At the DFT-HSE06 level, a (100) slab of Ir-Zn compound IrZn8 in #139 (t_film = 12.2 Å) (remark: doubtful: it includes the strain energy of another functional's geometry) shows a surface energy of 0.91 J/m2.

At the DFT-HSE06 level, a (100) slab of Rb2CdSnTe4 (rubidium cadmium tin telluride) in #121 (t_film = 13.1 Å) shows a surface energy of 0.15 J/m2.